Crystal; System; Theory; Remark; Thermodynamic energy threshold E_thr at 0 K [eV]
gas-phase dissociative electron attachment e⁻ + SbHMe2 → SbHMe + CH3⁻; -; PBE0-D3(BJ)//ωB97X-D3(BJ); not checked against measurements; 2.49
the gas-phase dissociative electron attachment e⁻ + TiEtCl3 → TiCl3 + C2H5⁻; -; B2GP-PLYP-D3(BJ)//ωB97X-D3(BJ); not checked against measurements; 2.58
the gas-phase dissociative ionization e⁻ + CF3COF → CF3 + FCO⁺ + 2 e⁻; parent molecule: trifluoroacetyl fluoride; CCSD(T)//ωB97X-D3(BJ); -; 13.17
gas-phase dissociative electron attachment e⁻ + Hmmp → CH3OCH2C(CH3)OH + CH3⁻; parent molecule: 1-methoxy-2-methyl-2-propanol; ωB97M-V//ωB97X-D3(BJ); not checked against measurements; 3.57
the gas-phase dissociative ionization e⁻ + GeF3 → GeF2⁺ + F + 2 e⁻; -; ωB97M-V//ωB97X-D3(BJ); not checked against measurements; 14.31
the gas-phase ion-pair formation e⁻ + Ge(GeH3)Cl3 → GeCl3⁻ + GeH3⁺ + e⁻; -; B2GP-PLYP-D3(BJ)//ωB97X-D3(BJ); not checked against measurements; 7.06
gas-phase ion-pair formation e⁻ + SiMe2(OMe)2 → SiMe(OMe)2⁺ + CH3⁻ + e⁻; -; CCSD(T)//ωB97X-D3(BJ); not checked against measurements; 9.95
Br⁺ fragment ion production via e⁻ + PtBr₂(CO) → PtBr(CO) + Br⁺ + 2e⁻ in the gas phase; -; r2SCAN-D4//ωB97X-D3(BJ); "not checked against measurements; includes a large, rough spin-orbit shift"; 14.28
gas-phase dissociative electron attachment e⁻ + SiMe(CF3) → SiMe + CF3⁻; -; r2SCAN-D4//ωB97X-D3(BJ); not checked against measurements; 1.38
e + GeCl₄(pyridine) → GeCl₄⁻ + pyridine (dissociative attachment, gas phase); py: pyridine; ωB97M-V//ωB97X-D3(BJ); not checked against measurements; -1.77
the gas-phase ion-pair formation e⁻ + SiH2(C2H4) → SiH2⁻ + C2H4⁺ + e⁻; -; ωB97M-V//ωB97X-D3(BJ); not checked against measurements; 11.14
the gas-phase dissociative electron attachment e⁻ + TiF2Cl2 → TiFCl2⁻ + F; -; PBE0-D3(BJ)//ωB97X-D3(BJ); not checked against measurements; 3.63